DFT results

Crystal  Space group  Case  Theory  Remark  EA [eV]  lab value
Rb₂CaH₄  #139  (001) surface, t_film = 7.3 Å  LDA  -  1.53  -
monoclinic ZrO₂  -  (001) surface, t_film = 5.2 Å  LDA  -  3.68  ZrO2 (phase not stated): electron affinity = 2.07 eV
Al₅P₂As₃  #160  (11-20) surface, t_film = 8.0 Å  PBE+D4  -  4.26  -
low cristobalite (SiO₂)  -  (001) surface, t_film = 10.6 Å  r²SCAN  -  4.14  SiO2 (amorphous): electron affinity = 0.9 eV (298 K)
BiSbO4  Cmmm  (010) surface, 14.9 Å film  GGA-PBE  -  4.76  -
InGaSSe  #186  2D form, 1 ML  HSE06@PBE  doubtful  4.21  -
BeZn₂S₃  #156  (11-20) surface, t_film = 3.7 Å  LDA  -  3.32  -
AlNbN2Br2  Pm  sheet, 1 layer  rSCAN  doubtful  4.40  -
SnGeSi  P3m1  (11-20) surface, 4.2 Å film, hydrogen-capped  GGA-PBEsol  -  3.09  -
rhombohedral As  -  2D form, 1 ML  PBE+D3(BJ)  -  3.72  -
MoSeTe  P63mc  sheet, 3 layers  HSE06@PBE  doubtful: the step to a band edge, which was taken from another method's bands, may not hold here  4.94  -
SbAs₃N₄  -  2D form  LDA  doubtful: it relaxed to a cell whose proportions differ from the given one's by over 8%  3.15  -
antifluorite Li₂S  #225  (111) surface, t_film = 6.6 Å  revPBE+D3(BJ)  -  0.98  -
HgZnSSe  #160  (11-20) surface, t_film = 4.1 Å  GGA-PBE  -  4.06  -
Sr₂TiSnO₆  #87  (100) surface, t_film = 8.5 Å  GGA-PBEsol  -  3.97  -
WMoSe₄  #12  2D form, 2L  PBE+D3(BJ)  -  3.84  -
In₂Ga₂TeSe₃  -  2D form  LDA  doubtful  4.36  -
GaAlO₃  #148  (0001) surface, t_film = 17.7 Å  HSE06@PBE  -  2.33  -
InGa₂Sb₃  #44  (010) surface, t_film = 6.7 Å  GGA-PBE  -  4.49  -
chalcopyrite CuInS₂  #122  (110) surface, t_film = 7.9 Å  GGA-PBE  -  4.42  CuInS2 (chalcopyrite, I-42d): electron affinity = 4.04 eV
K₃P  #194  (10-11) surface, t_film = 8.9 Å  PBE+D3  -  2.13  -
GeSiO₄  #31  (100) surface, t_film = 8.4 Å  HSE06@PBE  -  5.38  -
Al₂O₃  -  (0001) thin film, about 11 Å thick, with indium in place of the outermost aluminum  HSE06@PBE  -  2.17  -
LaSbO₄  #60  (010) surface, t_film = 12.9 Å  HSE06@PBE  -  2.09  -